First-principles data

Compound  Space group  Case  Theory  Remark  Result  experiment
Ti-Co compound Ti3Co5  Cmmm  uniaxial strain ε = +0.5% along [001]  BEEF-vdW  -  total magnetic moment per atom 0.10 Bohr magnetons per atom  -
SnC (tin carbide)  P3m1  -  r2SCAN+D3(BJ)  -  direction-averaged hole mass m_h (harmonic mean) 0.242 m_e  -
ordered Mg0.375Hg0.125Zn0.5Se  P3m1  biaxially strained by -1% in the (0001) plane  BEEF-vdW  -  strain energy 1.600 meV/atom; mean in-plane normal stress in the tension-positive convention -0.933 GPa  -
W2TiMoS8 (tungsten titanium molybdenum sulfide)  P3m1  -  HSE06  doubtful: the gap is so narrow that the bands may be crossed or inverted  calculated lowest direct band-gap energy E_dir 1.624 eV  -
Fe4NiGa2  R-3m  -0.75% biaxial strain in the (0001) plane  PBEsol  -  total magnetic moment per atom 1.18 Bohr magnetons per atom  -
Lu3Cu3SeS5  P31m  -  PBEsol  -  direction-averaged hole mass m_h (harmonic mean) 0.384 m_e  -
La-Au-Ga compound La4Au3Ga  Pmm2  -  PBEsol  -  density of states within about 0.2 eV of the Fermi energy 0.968 states/eV per atom  -
Sr2Pt3LiSb4 (strontium platinum lithium antimonide)  P-4m2  -  HSE06  -  density of states within about 0.2 eV of the Fermi energy 0.308 states/eV per atom  -
V-Rh compound VRh7  P-6m2  -  SevenNet-l3i5 (machine-learned potential)  -  volume per atom 14.0 A^3/atom  -
BaMoF6 (barium molybdenum fluoride)  R-3  -  PBEsol  -  total magnetic moment per atom 0.25 Bohr magnetons per atom  -
BaSrLaFeO6  F-43m  -  TM  not the ground state  total magnetic moment per atom 0.30 Bohr magnetons per atom  -
Pb2Lu2O5 (lead lutetium oxide)  P4/mmm  in the Ba2Lu2O5 lattice  LDA  -  m_e* 0.26 m_e  -
Sr-Ag-Ga compound Sr4Ag3Ga  Pmm2  -  r²SCAN  -  volume per atom 31.5 A^3/atom  -
Hf2Nb2WC5 (hafnium niobium tungsten carbide)  R3m  R3m chemical order, 30% hetero-pairs  r²SCAN  -  volume per atom 11.5 A^3/atom  -
TaTi4S7Se3  P3m1  -  HSE06+D3(BJ)  -  calculated band gap E_g 0.00 eV  -
Nb-Mo-Al compound Nb2MoAl  P4/mmm  -  RPA@r2SCAN  -  configurational energy (Fm-3m ordering taken as zero) -69.03 meV/atom  -
BaPb3S4 (barium lead sulfide)  P4/mmm  -  HSE06  -  calculated lowest direct band-gap energy E_dir 1.344 eV  -
Na-Ba-Cd-Bi compound NaBaCdBi  P4/nmm  -  r²SCAN  -  density of states within about 0.2 eV of the Fermi energy 0.330 states/eV per atom  -
RbMgBiCl6 (rubidium magnesium bismuth chloride)  P312  -  PBEsol+D3(BJ)  doubtful: it relaxed to a cell whose proportions differ from the given one's by over 8%  heat of formation -1.72 eV atom⁻¹  -
Ba-Li-Bi compound BaLi4Bi2  R-3m  -  HSEsol  -  calculated lowest direct band-gap energy E_dir 1.155 eV  -
Na3TeF  Pm-3m  ε_biax = +1.5% in the (001) plane, all other strains zero  WC  -  calculated lowest direct band-gap energy E_dir 2.230 eV  -
La-Li-Au compound LaLi2Au3  P4/mmm  -  PBEsol  -  density of states within about 0.2 eV of the Fermi energy 0.522 states/eV per atom  -
CsBr3 (cesium bromide)  R-3m  -  r²SCAN  -  direction-averaged hole mass m_h (harmonic mean) 1.911 m_e  -
Xe  Fm-3m  -  HSE06+D3  -  mass per unit volume 3.012 g/cm^3; avg. NN distance r_NN 4.678 Å; unit-cell parameter a 6.615 Å; shortest distance between xenon and a neighbouring atom 4.678 Å  a = 6.24 Å (fcc, 88 K); Xe (fcc, Fm-3m): density 3560 kg/m³